DFT results

r2SCAN with half a core hole gives the O atom (of those within 4 Å) whose 1s level changes most at an O vacancy (charge 0) in amorphous Ga-Zn-O with Ga:Zn = 2:1 (remark: such values missed their lab check; a learned potential made the glass; some sites include a lasting rearrangement of the glass) a variability (1 SD) of the shift in the intensity-weighted mean energy of the O K-edge absorption across 32 sites of 0.20 eV, a shift of the intensity-weighted mean energy of the oxygen K-edge absorption from the same atom's defect-free value, averaged across the 11 sites where the absorber is bound to 2 Ga and 1 Zn of 0.03 eV, an O K-edge XAS centroid shift versus the same atom in the defect-free cell, averaged over 13 sites with 3 Ga neighbours of -0.05 eV and a shift of the intensity-weighted mean energy of the oxygen K-edge absorption from the same atom's defect-free value, averaged across the 3 sites where the absorber is bound to 1 Ga and 3 Zn of -0.34 eV.